{"compound": "near-interface V_As plus F for Al2O3 on As-terminated GaAs(001)", "system": "0.7 Å into the GaAs from interface 1, the upper As-terminated (001) face of GaAs against Al2O3", "method": "HSE06", "remark": "one site in one model; includes a wider rearrangement of the stack; the defect moves or rebonds away from this site; its depth differs with its charge; not checked against measurements", "F binding energy, interstitial reference 8.9 Å into the GaAs (positive = bound), EF at the GaAs midgap [eV]": 3.53, "E_bind(F) w.r.t. F_i 8.9 Å into GaAs, positive if bound, EF at CBM(GaAs) [eV]": 2.28}
{"compound": "cubic HfC", "space_group": "Fm-3m, cubic", "system": "Sn replacing C, rich limits set by the pure elements or spontaneous vacancies, ignoring other compounds", "method": "RPBE on r2SCAN geometries", "remark": "not checked against measurements", "dissolution energy of Sn from bulk Sn (Hf-rich) [eV]": 5.53, "dissolution energy of Sn from bulk Sn (C-rich) [eV]": 6.65}
{"compound": "one B atom on free-standing monolayer h-BN with a six-atom hole (one ring)", "system": "where it lands", "method": "r2SCAN+rVV10", "M_tot (spin) [μB]": 1}
{"compound": "Cl_O defect in a-In-Zn-O (In/Zn = 5/1)", "system": "at an O site originally bonded to Zn at 1.93 Å, In at 2.10 Å, In at 2.14 Å", "method": "HSE06", "remark": "a learned potential made the glass; not checked against measurements; one site in one model; a lower form exists", "Fermi level, counted upwards from the conduction band minimum, at which the ion takes two electrons and parts into a neutral O vacancy and a distant ion (charge +1) [eV]": 0.88}